Computed values

With HSE06, we obtain for the complex formed by a lanthanum substitutional on hafnium and a tantalum substitutional on hafnium in monoclinic hafnium dioxide (charge -1, spin 1/2, about C1 symmetry, nucleus: Hf with 7 O at 2.04 to 2.24 Å, 3.5 Å from the atom with the most spin) (remark: hardly checked against measurements for such a metal; the isotropic part lacks core polarization) an isotropic component of the ¹⁷⁷Hf hyperfine tensor of 5.83 MHz and a ¹⁷⁷Hf anisotropic hyperfine parameter b (A∥ = a + 2b) of -0.23 MHz.
Calculations on the complex formed by an yttrium substitutional on zirconium and interstitial hydrogen in HZO (Pc, No. 7) (polar orthorhombic phase, Hf and Zr in alternate (001) planes, charge -1, spin 1/2, about C1 symmetry, nucleus: Hf with 7 O at 2.04 to 2.28 Å and 1 H at 2.40 Å, 3.38 Å from the atom with the most spin) with r²SCAN on HSE06 geometries (remark: hardly checked against measurements for such a metal; this charge is never the stable one; the isotropic part lacks core polarization) yield an isotropic component of the ¹⁷⁷Hf hyperfine tensor of -12.5 MHz and a ¹⁷⁷Hf anisotropic hyperfine parameter b (A∥ = a + 2b) of 0.71 MHz.